Computed values

WRh (space group Pmma), (100) surface, 6.6 Å film; r2SCAN meta-GGA; surface energy: 2.7 J/m2
Ta2NbWC4 (space group R3m, rhombohedral), (11-20) surface plane, 7.8 Å slab; N12 (remark: doubtful: it includes the strain energy of another functional's geometry); surface energy: 3.3 J/m2
Cu3Sn (space group P6_3/mmc, hexagonal), (0001) surface plane, 8.5 Å slab; r2SCAN meta-GGA; surface energy: 1.0 J/m2
KNa2CrO4 (space group I-42m), (100) surface, 14.4 Å film; GGA-PBEsol; surface energy: 0.5 J/m2
CoPt3 (space group I4/mmm), (100) surface, 3.8 Å film; GGA-PBEsol; surface energy: 2.4 J/m2
Ti2Co3Al (space group Cmmm), (100) surface, 6.2 Å film; GGA-PBEsol; surface energy: 2.3 J/m2
Mg6S5Se (space group C2/m), (010) surface, 16.6 Å film; SCAN+rVV10; surface energy: 1.2 J/m2
MgZn2S3 (space group Imm2, orthorhombic), (010) surface plane, 11.6 Å slab; HSE06 hybrid DFT; surface energy: 0.5 J/m2
Ti2VSi2Ge (space group Cmmm), (010) surface, 10.7 Å film; GGA-PBEsol; surface energy: 1.3 J/m2
ordered Cs1.5Rb0.5KSb (space group P3m1, trigonal), (11-20) surface plane, 12.3 Å slab; GGA-PBEsol; surface energy: 0.2 J/m2
TiNi2Cu (space group Pmmn), (001) surface, 8.7 Å film; EAM (force field); surface energy: 1.7 J/m2
PtGeTe (space group P2_13, cubic), (001) surface plane, 15.6 Å slab; PET-OMat-S (machine-learned potential); surface energy: 0.7 J/m2